Compound & Space group & Case & Functional & Remark & Result \\
\hline
NbWS$_2$Se$_2$ & - & two-dimensional crystal & GGA-PBE & - & electronic density of states near the Fermi level (within about 0.2 eV) 0.418 states/eV per atom \\
IrPdSi$_2$ & P2$_1$/m, No. 11 & - & GGA-PBE & - & electronic density of states near the Fermi level (within about 0.2 eV) 0.236 states/eV per atom \\
GdZnTl & P6$_3$/mmc, No. 194 & - & GGA-PBE & doubtful & electronic density of states near the Fermi level (within about 0.2 eV) 0.545 states/eV per atom; spin polarisation of the electronic states near the Fermi level -29.46 % \\
Si$_7$C & P$\bar{4}$3m, No. 215 & (111) in-plane biaxial strain of +0.8% & GGA-PBEsol & - & electronic density of states near the Fermi level (within about 0.2 eV) 0.062 states/eV per atom; ΔE vs. the undeformed cell 1.726 meV/atom; half-trace of the in-plane stress tensor (compression negative) 1.984 GPa \\